Calculated properties

tetragonal Pt2PdFe (space group P4/mmm, tetragonal); r²SCAN; mass density 15.78 g/cc; energy above the convex hull of competing phases -6 meV/atom; cohesive energy (E_coh) 5.29 eV per atom; density of states at the Fermi level 0.74 per eV per atom
monoclinic TiTl4O4 (space group P2_1/m, monoclinic); r²SCAN; mass density 7.64 g/cc; energy above the convex hull of competing phases 12 meV/atom; cohesive energy (E_coh) 4.30 eV per atom
orthorhombic xenon dibromide (XeBr2) (space group Imma, orthorhombic); r2SCAN+rVV10; mass density 3.79 g/cc; cohesive energy (E_coh) 1.02 eV per atom
tetragonal Fe5Ti4Gd (space group P4/mmm, tetragonal); r²SCAN; mass density 6.95 g/cc; energy above the convex hull of competing phases 128 meV/atom; cohesive energy (E_coh) 4.68 eV per atom; density of states at the Fermi level 0.85 per eV per atom
W3TcSi8 (space group P4/mmm); r²SCAN; mass density 9.10 g/cc; energy above the convex hull of competing phases 29 meV/atom; cohesive energy (E_coh) 5.96 eV per atom; density of states at the Fermi level 0.15 per eV per atom
monoclinic ordered Ba0.5Sr0.5Br2 (space group P2_1/m, monoclinic); r²SCAN; mass density 4.59 g/cc; energy above the convex hull of competing phases 9 meV/atom; cohesive energy (E_coh) 4.00 eV per atom
TiInC (space group P4/mmm); r²SCAN; mass density 6.43 g/cc; energy above the convex hull of competing phases 560 meV/atom; cohesive energy (E_coh) 4.99 eV per atom; density of states at the Fermi level 0.48 per eV per atom
Tl2InTaS5 (space group I4/mmm); r²SCAN; mass density 5.42 g/cc; energy above the convex hull of competing phases 141 meV/atom; cohesive energy (E_coh) 3.96 eV per atom
hexagonal InCu3 (space group P6_3/mmc, hexagonal), NSP calculation; r²SCAN; mass density 9.17 g/cc; cohesive energy (E_coh) 3.53 eV per atom; density of states at the Fermi level 0.311 per eV per atom
triclinic GeNb2O5 (space group P-1, triclinic); r²SCAN; mass density 4.66 g/cc; energy above the convex hull of competing phases 74 meV/atom; cohesive energy (E_coh) 6.32 eV per atom; density of states at the Fermi level 0.15 per eV per atom
CuFe2O4 (space group Imma); r2SCAN+U; mass density 5.34 g/cc; energy above the convex hull of competing phases 40 meV/atom; vs expt.: CuFe2O4 (tetragonal spinel, I41/amd): density 5.389 g/cm³ (powder, 298 K, X-ray diffraction)
monoclinic NbHf2O6 (space group P2_1/c, monoclinic); r²SCAN; mass density 8.87 g/cc; energy above the convex hull of competing phases 22 meV/atom; cohesive energy (E_coh) 7.47 eV per atom; density of states at the Fermi level 0.04 per eV per atom
tetragonal dimanganese nitride (Mn2N) (space group P4_2/mnm, tetragonal); r²SCAN; mass density 6.01 g/cc; cohesive energy (E_coh) 4.24 eV per atom; density of states at the Fermi level 0.283 per eV per atom; vs expt.: Mn2N (phase not stated): density 6.572 g/cm³ (X-ray density)
rhombohedral Bi4Sn2AuNi (space group R-3m, rhombohedral); r2SCAN+rVV10; mass density 10.49 g/cc; energy above the convex hull of competing phases 169 meV/atom; cohesive energy (E_coh) 3.17 eV per atom; density of states at the Fermi level 0.49 per eV per atom
tetragonal WFeMnSr2Ba2SbO12 (space group P4_2, tetragonal); r²SCAN; mass density 6.58 g/cc; energy above the convex hull of competing phases 70 meV/atom; cohesive energy (E_coh) 5.53 eV per atom
orthorhombic WZrHf2N6 (space group Pmm2, orthorhombic); r²SCAN; mass density 10.85 g/cc; cohesive energy (E_coh) 6.74 eV per atom; density of states at the Fermi level 0.087 per eV per atom